{"compound": "Pt6SnBi", "space_group": "Cmcm", "method": "DFT-PBEsol", "theoretical density [g/cc]": 18.11, "energy relative to the most stable decomposition products [meV atom⁻¹]": 65, "total density of states (TDOS) at EF [per eV per atom]": 0.59}
{"compound": "eulytine (Bi₄Si₃O₁₂)", "method": "r2SCAN+rVV10", "theoretical density [g/cc]": 6.87, "energy relative to the most stable decomposition products [meV atom⁻¹]": -18, "cohesive energy per atom [eV/atom]": 5.32, "experiment": "density = 6.76 g/cm³ (eulytite, calculated from X-ray cell)"}
{"compound": "Y2Ge2SCl", "space_group": "P4/nmm", "method": "r2SCAN+rVV10", "theoretical density [g/cc]": 5.22, "energy relative to the most stable decomposition products [meV atom⁻¹]": 54, "cohesive energy per atom [eV/atom]": 5.13, "total density of states (TDOS) at EF [per eV per atom]": 0.13}
{"compound": "Cd₄Te₃Se", "space_group": "I4̄2m, tetragonal", "method": "DFT-r2SCAN", "theoretical density [g/cc]": 5.62, "energy relative to the most stable decomposition products [meV atom⁻¹]": 7, "cohesive energy per atom [eV/atom]": 2.31}